First-principles data

| Compound | Symmetry | Functional | Energy of formation [eV/atom] |
|---|---|---|---|
| ordered MgSnS0.5Te1.5 | Pmmm | PET-MAD-S 1.6 (machine-learned potential) | -0.66 |